With HSE06, we obtain for CsRbLi2Zn2O4 (C222) (-2% uniaxial strain parallel to [001]) a calculated E_g (direct) of 4.148 eV. Calculations on Cs2RbIrH6 (Fm-3m) with BEEF-vdW yield a bulk modulus K of 21 GPa. Calculations on Sr3Ti2PbO9 (P-3m1) with PBEsol yield an atomic volume of 12.8 Å^3/atom. Calculations on SrCaZn2Sn2 (P3m1) with BEEF-vdW yield an atomic volume of 26.7 Å^3/atom. Calculations on SrMgS2O8 (R-3) with r2SCAN+D4 (remark: without LO-TO splitting) yield a highest phonon wavenumber at q = 0 (without LO–TO splitting) of 1182 cm⁻¹. Calculations on LaScCu2O2Te2 (P4mm) (in the LuScCu2O2Te2 lattice) with SevenNet-l3i5 (machine-learned potential) (remark: without LO-TO splitting) yield a highest phonon wavenumber at q = 0 (without LO–TO splitting) of 461 cm⁻¹. With PBEsol, we obtain for RbCsY2Se4 (P-6m2) a m_e* of 0.49 m_0. With r2SCAN, we obtain for La3RuZn2 (P4/mmm) (-1.6% equibiaxial strain in (001)) (remark: without LO-TO splitting) a highest phonon wavenumber at q = 0 (without LO–TO splitting) of 130 cm⁻¹.